DFT results

GAM gives orthorhombic Nb-Fe-Cu-Ni compound Nb6Fe2CuNi (Fmm2) (remark: doubtful: it includes the strain energy of another functional's geometry) an energy of formation of 0.31 eV per atom.